First-principles data

Within PBEsol, a substitutional ruthenium impurity at the Σ5 (210)[001] symmetric tilt grain boundary in face-centered cubic copper (one Ru atom per 0.14 nm² of boundary, pulled along its normal at 0 K with the lateral lattice held, 30-site bicrystal 3.6 Å across at its narrowest with boundaries 12 Å apart, strain counted from the clean bicrystal's length, tension positive) (remark: not fully relaxed) is found to have a normal stress (at 30% strain) of 16.0 GPa.